First-principles data

Task: estimate the HSE06 result for a Tc_{i} center in diamond cubic silicon in Fd-3m, No. 227 (charge -1, spin 1, about Td symmetry, nucleus: Si with 4 Si at 2.35 to 2.36 Å, 8.17 Å from the atom with the most spin, mean of 12 alike) (remark: sensitive to the k-mesh).
Answer: spin density integrated over the atom's Voronoi cell 0.005 electrons, PAW-sphere s spin population of the atom 0.001 electrons and p-orbital spin population in the atom's PAW sphere 0.001 electrons

Task: estimate the r²SCAN on HSE06 geometries result for a V_{Si} center in zinc blende silicon carbide (3C polytype, charge -1, spin 3/2, about Td symmetry, nucleus: Si with 4 C at 1.83 to 1.91 Å, 1.83 Å from the atom with the most spin, mean of 12 alike).
Answer: spin density integrated over the atom's Voronoi cell 0.005 electrons